First-principles data

Crystal & Symmetry & System & Functional & Remark & Formation energy [eV per atom] \\
\hline
CaSn$_2$S$_5$ & #59 & atomically thin sheet, 1-layer & HSE06+D3(BJ) & doubtful: it includes the strain energy of another functional's geometry & -0.90 \\